Computed values

At the PET-OMat-S (machine-learned potential) level, the (100) surface of FeCoN (space group Pmn21) (4.2 Å film) shows a surface energy of 1.64 J/m².